[r2SCAN] CuAgPS4 [I-4]: elastic constant (C16) = -3.5 GPa
[r2SCAN shifted to the HSE06 gap] Pr2SbO5F [P21/c] (remark: 4f levels left out): onset of direct absorption at 1 per μm = 5.84 eV, calculated onset above band gap = 0.25 eV, onset of direct absorption at 10 per μm = 6.06 eV, direct absorption at 589 nm = 0.00 per μm, efficiency of an ideal solar cell 0.5 μm thick by direct absorption = 0.0 %
[r2SCAN] Ti2MnAg2S6 [P-31m]: energy above hull = 30 meV/atom, cohesive energy = 4.30 eV/atom, density = 4.41 g/cm³
[r2SCAN] CrB-type RuTh: interband ε2 (3 eV) = 23, interband ε2 (5 eV) = 13